Calculated properties

SnGeSeTe (R3m) was studied in MACE-MPA-0 (machine-learned potential), where its K0 equals 28 GPa.

KYSO (P2/m) was studied in GGA-PBEsol, where its K0 equals 54 GPa.